- BeHg2ZnSeTe3 in No. 6: PET-MAD-S 1.6 (machine-learned potential) V/N 28.6 Å3/atom
- W3Se4STe in No. 1: r²SCAN+D3(BJ) V/N 21.0 Å3/atom
- intermetallic Ta4Mo3 in No. 160: r²SCAN V/N 16.8 Å3/atom
- Ta3Si5Ge in No. 5: PET-OMat-S (machine-learned potential) V/N 15.0 Å3/atom
- Mg3HgSSe3 in Pm: MACE-MPA-0 (machine-learned potential) V/N 27.1 Å3/atom
- Fe4Si5Ge3 in No. 5: HSE V/N 14.9 Å3/atom
- intermetallic MgMo2Ni3 in No. 123: MACE-MPA-0 (machine-learned potential) V/N 13.3 Å3/atom
- B1 barium oxide: rigid-ion Morse (force field) V/N 20.8 Å3/atom